Computed values

[DFT (r2SCAN)] tetragonal YCo2B2C(112) slab (#139): work function = 3.9 eV
[DFT (r2SCAN)] hexagonal CdTi3N2(10-12) slab (#194): work function = 3.5 eV
[r2SCAN+rVV10] trigonal Pd3Te4(0001) slab (#164): work function = 4.8 eV
[r2SCAN+rVV10] tetragonal Ba4LaO5(130) slab (#79): work function = 2.8 eV
[DFT (LDA)] hexagonal Sc6ZnTe2(10-10) slab (#189): work function = 3.7 eV
[DFT (r2SCAN)] tetragonal CaHo2Zn3(110) slab (#123): work function = 3.5 eV
[DFT (r2SCAN)] monoclinic Zr2Mo2C3(201) slab (#12): work function = 3.8 eV
[DFT (r2SCAN)] orthorhombic La5Ni2Al3(010) slab (#63), no spin: work function = 2.6 eV
[DFT (r2SCAN)] beta1-NiZn(110) slab (#123), no spin: work function = 4.5 eV
[DFT (r2SCAN)] gamma-TiCu(110) slab: work function = 4.5 eV
[DFT (r2SCAN)] monoclinic LiCaZn(201) slab (#12): work function = 2.8 eV
[DFT (r2SCAN)] B2 iron rhodium(110) slab (#221): work function = 4.8 eV
[DFT (PBEsol)] orthorhombic Ag3Au2Sn(111) slab (#70): work function = 4.5 eV
[r2SCAN+rVV10] tetragonal Hf3Se2(001) slab (#139): work function = 4.0 eV
[DFT (r2SCAN)] Y2GaAs (Cmcm), (111) surface: work function = 3.6 eV
[DFT (r2SCAN)] trigonal LiSc3Ru2(10-13) slab (#164): work function = 3.5 eV
[DFT (r2SCAN)] orthorhombic TaNb12In3(122) slab (#47): work function = 4.0 eV
[DFT (r2SCAN)] ScPtGe (Pnma), (201) surface: work function = 3.9 eV
[DFT (r2SCAN)] tetragonal LaSnO(101) slab (#129): work function = 3.2 eV
[DFT (r2SCAN)] Ti4SiC2 (P63/mmc), (10-11) surface: work function = 3.8 eV
[DFT (r2SCAN)] monoclinic ScNb2O6(10-1) slab (#14): work function = 4.4 eV
[DFT (r2SCAN)] trigonal Co2Al3(11-20) slab (#164): work function = 4.5 eV
[DFT (r2SCAN)] tetragonal Mo5Mn(203) slab (#123): work function = 4.2 eV
[DFT (r2SCAN)] La2ZnBi4 (P-4m2), (112) surface: work function = 4.0 eV
[r2SCAN+rVV10] hexagonal Th2PtAs2(10-13) slab (#194): work function = 3.7 eV
[DFT (r2SCAN)] orthorhombic DyFe5B2(010) slab (#71): work function = 3.6 eV
[DFT (r2SCAN)] orthorhombic Hf3As2(001) slab (#62): work function = 3.7 eV
[DFT (r2SCAN)] rhombohedral Ta4Ru(11-20) slab (#166): work function = 4.7 eV
[DFT (r2SCAN)] orthorhombic Nb5Al(110) slab (#65): work function = 4.2 eV
[DFT (r2SCAN)] orthorhombic TaW5(131) slab (#65): work function = 4.8 eV
[r2SCAN+rVV10] orthorhombic Ti2BN(111) slab (#63): work function = 3.7 eV
[DFT (r2SCAN)] hexagonal Zr3O(20-21) slab (#182): work function = 3.2 eV